We ran DD-PBE0 on HSE06 geometries on a pair made of magnesium replacing zirconium and chlorine replacing oxygen in monoclinic ZrO2 (charge -2, spin 1/2, on the O site with 3 Zr at a mean 2.09 Å, about C1 symmetry, nucleus: Zr with 7 O at 2.03 to 2.28 Å, 3.98 Å from the atom with the most spin) (remark: hardly checked against measurements for such a metal; the orbital term is left out, and may be large; the isotropic part lacks core polarization) and found that its ⁹¹Zr anisotropic hyperfine coupling constant b (A∥ = a + 2b) is 0.85 MHz.